- amorphous InGaZnO4 bearing 6.9 OH groups per square nanometer, N atom (bonded to 2 C and Ti; accepting an H bond from O; one of 3 alike) of intact adsorbed Ti(NMe2)4, surface coverage 0.86 nm⁻²: r2SCAN ΔSCF on r2SCAN+rVV10 geometries (remark: not checked against measurements; one small patch, and a learned potential made the glass; the surface is metastable, as it has a lower form) ΔEB(N 1s) relative to N bound to 2 C and Ti in TDMAT vapor -0.35 eV, initial-state part of the N 1s shift (relative to N bonded to 2 C and Ti in gaseous Ti(NMe2)4) 0.68 eV, final-state (screening) part of the N 1s shift (relative to N bonded to 2 C and Ti in gaseous Ti(NMe2)4) -1.03 eV
- aluminum nitride, V_N center, charge -1, atom: N with 4 Al at 1.84 to 1.90 Å, 3.3 Å from the defect: r2SCAN ΔSCF (remark: such values missed their lab check; the ground state's spin is unsure) N 1s core-level binding energy shift from the defect-free crystal -1.02 eV, initial-state contribution to the N 1s core-level shift relative to the perfect crystal -0.81 eV, final-state contribution to the N 1s core-level shift relative to the perfect crystal -0.21 eV
- clean Si(100)-p(2×2) surface with asymmetric dimers, N atom (in C2H6N; bonded to 2 C, and to Si of the surface) of reacted SiH3(NMe2) (split into SiH3 (on Si) and C2H6N (on Si)), surface coverage 0.85 nm⁻²: HSE06 ΔSCF on r2SCAN+rVV10 geometries (remark: not checked against measurements; other products may be lower) core-level N 1s binding-energy shift (relative to N bonded to 2 C and Si in gaseous SiH3(NMe2)) -1.15 eV
- hydroxylated m-HfO2(-111) slab with 2.3 singly coordinated and 2.3 bridge-bonded OH groups per nm² of surface, N atom (bonded to N and C; accepting an H bond from O) of intact adsorbed benzotriazole, surface coverage 0.76 nm⁻²: HSE06 ΔSCF on r2SCAN+rVV10 geometries (remark: not checked against measurements) core-level N 1s binding-energy shift (relative to N bonded to N and C in gaseous benzotriazole) -0.28 eV
- α-cristobalite SiO2(101) surface with 4.9 single silanol groups per nm², N atom (in C10H23MoN3; bonded to 2 C and Mo) of the adsorbed product of the step O-Mo(NtBu)2(NMe2)* + O → O-Mo(NtBu)2(NMeCH2)* + OH (earlier: Mo(NtBu)2(NMe2)2 binds at O-H and loses NMe2 as HNMe2), surface coverage 0.61 nm⁻²: HSE06 ΔSCF on r2SCAN+rVV10 geometries (remark: not checked against measurements; the product may have lower forms) core-level N 1s binding-energy shift (relative to N bonded to 2 C and Mo in gaseous Mo(NtBu)2(NMe2)2) 2.13 eV
- Si3N4 (amorphous, 4.3 NH2 + 4.3 NH per nm²), N atom (bonded to 2 C and Ti; one of 3 alike) of intact adsorbed Ti(NMe2)4, surface coverage 0.86 nm⁻²: r2SCAN ΔSCF on r2SCAN+rVV10 geometries (remark: not checked against measurements; one small patch, and a learned potential made the glass; the surface is metastable, as it has a lower form; partly dissociated, with a bond stretched by over 18%; a bond of the surface opens) ΔEB(N 1s) relative to N bound to 2 C and Ti in TDMAT vapor -0.46 eV, initial-state part of the N 1s shift (relative to N bonded to 2 C and Ti in gaseous Ti(NMe2)4) 0.48 eV, final-state (screening) part of the N 1s shift (relative to N bonded to 2 C and Ti in gaseous Ti(NMe2)4) -0.94 eV
- Ru(0001), with a quarter layer of O in hcp hollows (2×2), N atom (in FN; bonded to F, and to 3 Ru of the surface) of reacted NF3 (split into FN (on Ru) and 2 × F (on Ru)), coverage 0.99 per nm²: RPBE ΔSCF on r2SCAN+rVV10 geometries (remark: not checked against measurements; other products may be lower) ΔBE(N 1s) vs. N bonded to 3 F in gas-phase NF3, after adding the work function Φ of the adsorbate-free surface -9.81 eV
- Al0.25Ga0.75N/Si3N4 heterostructure formed on the polar surfaces of Al0.25Ga0.75N, N atom (bonded to 3 Ga at 1.86 to 1.87 Å; 5.6 Å from the defect's centre; 0.8 Å into the Al0.25Ga0.75N from the interface at the N face (000-1) of Al0.25Ga0.75N) at an N vacancy (charge -1; 1.4 Å into the amorphous Si3N4 from the interface at the N face (000-1) of Al0.25Ga0.75N) in a stack: r2SCAN ΔSCF on HSE06 geometries (remark: atoms' shifts narrowly missed their lab check; one small model of the interface; not converged with the cell's size) XPS binding-energy shift of N 1s from the same atom's defect-free value -0.39 eV
- pristine (0001) facet of α-phase Al2O3, N atom (bonded to 2 C and Zr, and to Al of the surface; one of 3 alike) of intact adsorbed Zr(NMe2)4, surface coverage 0.73 nm⁻²: HSE06 ΔSCF on r2SCAN+rVV10 geometries (remark: not checked against measurements) N 1s core-level shift relative to N bonded to 2 C and Zr in gas-phase Zr(NMe2)4 0.85 eV
- wurtzite GaN in P63mc, N on Ga's site, charge +2, atom: N with 3 Ga at 1.86 to 1.88 Å, 2.7 Å from the defect: r2SCAN ΔSCF (remark: such values missed their lab check) N 1s core-level binding energy shift from the defect-free crystal -0.78 eV, initial-state contribution to the N 1s core-level shift relative to the perfect crystal -0.78 eV, final-state contribution to the N 1s core-level shift relative to the perfect crystal 0.00 eV